stepped Ir(211) with one Ir atom at a depth of 2.2 Å replaced by Al / rev-vdW-DF2 (remark: this method missed its lab check on pure metals) / substitution energy of Al for Ir relative to bulk Al and bulk Ir -1.82 eV / ΔE_seg (this site minus the equivalent site at 4.6 Å depth) -0.55 eV
Ge in place of one Si atom 2.7 Å below the Si-terminated IrSi(011) surface, axes b < a < c / BEEF-vdW on rescaled rev-vdW-DF2 geometries (remark: the same calculation in rev-vdW-DF2 missed its lab check on pure metals) / substitution energy of Ge for Si relative to bulk Ge and bulk Si 0.88 eV / ΔE_seg (this site minus the equivalent site at 4.5 Å depth) -0.02 eV
N-doped Ru(10-10) (one substitutional N in the topmost layer), off-site relaxation of N / r²SCAN+rVV10 on rescaled rev-vdW-DF2 geometries (remark: the same calculation in rev-vdW-DF2 missed its lab check on pure metals; metastable, as the impurity lies lower away from the site) / substitutional incorporation energy (N source: gaseous NH3 minus 3/2 H2, Ru sink: crystalline Ru) 1.66 eV / ΔE_seg (this site minus the equivalent site at 4.6 Å depth) -2.61 eV
As_Rh in the first atomic plane of stepped Rh(211) / RPBE on rescaled rev-vdW-DF2 geometries (remark: the same calculation in rev-vdW-DF2 missed its lab check on pure metals) / substitutional incorporation energy (As source: gaseous AsH3 minus 3/2 H2, Rh sink: crystalline Rh) -2.52 eV / ΔE_seg (this site minus the equivalent site at 4.5 Å depth) -2.22 eV
single Ru-for-Sc substitution 0.2 Å under the mixed Al–Sc termination of Al3Sc(111) / RPBE on rescaled rev-vdW-DF2 geometries (remark: the same calculation in rev-vdW-DF2 missed its lab check on pure metals) / substitution energy of Ru for Sc relative to bulk Ru and bulk Sc 0.42 eV / ΔE_seg (this site minus the equivalent site at 4.9 Å depth) -0.97 eV
Ge in place of one Si atom 0.4 Å below the Si-terminated NbSi2(10-12) surface / BEEF-vdW on rescaled rev-vdW-DF2 geometries (remark: the same calculation in rev-vdW-DF2 missed its lab check on pure metals) / substitution energy of Ge for Si relative to bulk Ge and bulk Si -0.21 eV / ΔE_seg (this site minus the equivalent site at 4.1 Å depth) -0.70 eV
As_Ru defect 4.3 Å beneath the Al-terminated (100) surface of RuAl / rev-vdW-DF2 (remark: this method missed its lab check on pure metals) / substitutional incorporation energy (As source: gaseous AsH3 minus 3/2 H2, Ru sink: crystalline Ru) 0.34 eV
single N-for-Ti substitution 5.1 Å under the mixed Si–Ti termination of Ti5Si3(0001), off-site relaxation of N / rev-vdW-DF2 (remark: this method missed its lab check on pure metals) / substitutional incorporation energy (N source: gaseous NH3 minus 3/2 H2, Ti sink: crystalline Ti) 0.66 eV
Si in place of one N atom 2.4 Å below the N-terminated ε-TaN(10-11) surface / r²SCAN+rVV10 on rescaled rev-vdW-DF2 geometries (remark: the same calculation in rev-vdW-DF2 missed its lab check on pure metals) / substitution energy (Si taken from solid Si, N returned to gaseous NH3 minus 3/2 H2) 5.43 eV / ΔE_seg (this site minus the equivalent site at 4.8 Å depth) -0.49 eV
substitutional As at a top-layer Al site of the Al-terminated Al3Ta(110) surface / rev-vdW-DF2 (remark: this method missed its lab check on pure metals) / substitutional incorporation energy (As source: gaseous AsH3 minus 3/2 H2, Al sink: crystalline Al) -1.14 eV / ΔE_seg (this site minus the equivalent site at 5.3 Å depth) -1.19 eV
Ru in place of one W atom 1.5 Å below the W(100) surface / r²SCAN+rVV10 on rescaled rev-vdW-DF2 geometries (remark: the same calculation in rev-vdW-DF2 missed its lab check on pure metals) / substitution energy of Ru for W relative to bulk Ru and bulk W 0.65 eV / ΔE_seg (this site minus the equivalent site at 4.6 Å depth) 0.03 eV
one Ge atom filling a monovacancy 4.6 Å beneath the Ta(110) surface / RPBE on rescaled rev-vdW-DF2 geometries (remark: the same calculation in rev-vdW-DF2 missed its lab check on pure metals) / substitution energy of Ge for Ta relative to bulk Ge and bulk Ta -0.28 eV
single F-for-Al substitution 4.1 Å under the mixed Al–Co termination of CoAl(110), off-site relaxation of F / BEEF-vdW on rescaled rev-vdW-DF2 geometries (remark: the same calculation in rev-vdW-DF2 missed its lab check on pure metals) / substitution energy of F for Al (F referenced to gas-phase HF minus ½ H2, Al to solid Al) 5.36 eV
one Si atom filling a monovacancy 4.6 Å beneath the Nb(110) surface / rev-vdW-DF2 (remark: this method missed its lab check on pure metals) / substitution energy of Si for Nb relative to bulk Si and bulk Nb -1.10 eV
Ge in place of one Si atom in the top plane of the Si/Ti-terminated C54-TiSi2(131) surface, axes chosen so that a < b < c / rev-vdW-DF2 (remark: this method missed its lab check on pure metals) / substitution energy of Ge for Si relative to bulk Ge and bulk Si -0.18 eV / ΔE_seg (this site minus the equivalent site at 4.6 Å depth) -0.45 eV
Zr_Ti in a-Ti42C17N41, mean value over the sites sampled / RPBE on r²SCAN geometries (remark: not checked against measurements; a learned potential made the glass) / E_sub (vs. bulk Zr and bulk Ti) 0.25 eV
single B-for-Ni substitution 0.5 Å under the mixed Ni–Si termination of NiSi(111), unit cell with b < a < c, B leaves the site during geometry optimization / r²SCAN+rVV10 on rescaled rev-vdW-DF2 geometries (remark: the same calculation in rev-vdW-DF2 missed its lab check on pure metals) / substitutional formation energy E_f (μ_B from gaseous BH3 minus 3/2 H2, μ_Ni from ferromagnetic solid Ni) 0.83 eV / ΔE_seg (this site minus the equivalent site at 4.0 Å depth) -0.80 eV
As in place of one Ru atom 0.2 Å below the Ru/Si-terminated CsCl-type RuSi(110) surface, As relaxes off the site / BEEF-vdW on rescaled rev-vdW-DF2 geometries (remark: the same calculation in rev-vdW-DF2 missed its lab check on pure metals; metastable, as the impurity lies lower away from the site) / substitutional incorporation energy (As source: gaseous AsH3 minus 3/2 H2, Ru sink: crystalline Ru) 0.75 eV / ΔE_seg (this site minus the equivalent site at 4.2 Å depth) -2.96 eV
F-doped Cu(100) (one substitutional F in the topmost layer), off-site relaxation of F / r²SCAN+rVV10 on rescaled rev-vdW-DF2 geometries (remark: the same calculation in rev-vdW-DF2 missed its lab check on pure metals) / substitution energy of F for Cu (F referenced to gas-phase HF minus ½ H2, Cu to solid Cu) -0.25 eV / ΔE_seg (this site minus the equivalent site at 5.4 Å depth) -2.13 eV
single Ru-for-Si substitution 4.4 Å under the mixed Co–Si termination of CoSi(100) / r²SCAN+rVV10 on rescaled rev-vdW-DF2 geometries (remark: the same calculation in rev-vdW-DF2 missed its lab check on pure metals; the slab may have a lower magnetic state; the clean slab may be magnetic) / substitution energy of Ru for Si relative to bulk Ru and bulk Si 2.99 eV
As_Si in CoSi2(111) (Si termination, depth 4.5 Å) / rev-vdW-DF2 (remark: this method missed its lab check on pure metals; the thin clean slab is slightly more stable with its upper planes slid) / substitutional incorporation energy (As source: gaseous AsH3 minus 3/2 H2, Si sink: crystalline Si) -0.03 eV / ΔE_seg (this site minus the equivalent site at 6.1 Å depth) 0.01 eV
Ta in place of one Zr atom 4.3 Å below the Si-terminated ZrSi2(021) surface, axes c < a < b / r²SCAN+rVV10 on rescaled rev-vdW-DF2 geometries (remark: the same calculation in rev-vdW-DF2 missed its lab check on pure metals) / substitution energy of Ta for Zr relative to bulk Ta and bulk Zr 1.11 eV / ΔE_seg (this site minus the equivalent site at 4.6 Å depth) -0.01 eV
Si_Ti in a-TiN, mean value over the sites sampled / PBEsol on r²SCAN geometries (remark: not checked against measurements; a learned potential made the glass) / E_sub (vs. bulk Si and bulk Ti) 2.52 eV
one Ag atom filling a monovacancy 2.1 Å beneath the Mo(110) surface / RPBE on rescaled rev-vdW-DF2 geometries (remark: the same calculation in rev-vdW-DF2 missed its lab check on pure metals) / substitution energy of Ag for Mo relative to bulk Ag and bulk Mo 2.04 eV / ΔE_seg (this site minus the equivalent site at 4.4 Å depth) 0.10 eV
Cl-doped Pd(111) (one substitutional Cl in the topmost layer), off-site relaxation of Cl / r²SCAN+rVV10 on rescaled rev-vdW-DF2 geometries (remark: the same calculation in rev-vdW-DF2 missed its lab check on pure metals) / substitution energy of Cl for Pd (Cl referenced to gas-phase HCl minus ½ H2, Pd to solid Pd) -0.23 eV / ΔE_seg (this site minus the equivalent site at 4.5 Å depth) -2.35 eV
C_Si in PtSi(011) (Si termination, depth 1.9 Å), unit cell with b < a < c, C leaves the site during geometry optimization / BEEF-vdW on rescaled rev-vdW-DF2 geometries (remark: the same calculation in rev-vdW-DF2 missed its lab check on pure metals) / energy cost of replacing one silicon atom by carbon, relative to gaseous CH4 less 2 H2 and to solid silicon 4.49 eV / ΔE_seg (this site minus the equivalent site at 5.1 Å depth) -0.20 eV
Cu_Ni in a-Zr61Ni39, mean value over the sites sampled / PBEsol on r²SCAN geometries (remark: not checked against measurements; a learned potential made the glass; only 2 sites gave a value) / E_sub (vs. bulk Cu and bulk Ni) 0.50 eV
As substituting for one Ti atom at a depth of 4.2 Å in Al-terminated γ-TiAl(110), orientation given in four-atom-cell notation / BEEF-vdW on rescaled rev-vdW-DF2 geometries (remark: the same calculation in rev-vdW-DF2 missed its lab check on pure metals) / substitutional incorporation energy (As source: gaseous AsH3 minus 3/2 H2, Ti sink: crystalline Ti) -0.48 eV
I in place of one Rh atom 2.3 Å below the Al/Rh-terminated RhAl(110) surface / BEEF-vdW on rescaled rev-vdW-DF2 geometries (remark: the same calculation in rev-vdW-DF2 missed its lab check on pure metals; metastable, as a structure with a displaced host atom lies over 1 eV lower) / substitution energy of I for Rh (I referenced to gas-phase HI minus ½ H2, Rh to solid Rh) 5.77 eV / ΔE_seg (this site minus the equivalent site at 4.3 Å depth) -1.28 eV
Ru in place of one N atom 4.3 Å below the TiN(100) surface / BEEF-vdW on rescaled rev-vdW-DF2 geometries (remark: the same calculation in rev-vdW-DF2 missed its lab check on pure metals) / substitution energy (Ru taken from solid Ru, N returned to gaseous NH3 minus 3/2 H2) 7.15 eV
Ti_Mo defect 1.7 Å beneath the Si-terminated hexagonal MoSi2(10-11) surface / r²SCAN+rVV10 on rescaled rev-vdW-DF2 geometries (remark: the same calculation in rev-vdW-DF2 missed its lab check on pure metals) / substitution energy of Ti for Mo relative to bulk Ti and bulk Mo -0.51 eV / ΔE_seg (this site minus the equivalent site at 4.6 Å depth) -0.24 eV
Ni-doped Pt(111) (one substitutional Ni in the topmost layer) / rev-vdW-DF2 (remark: this method missed its lab check on pure metals) / ΔE_subst with ferromagnetic Ni(s) as source and Pt(s) as sink 0.29 eV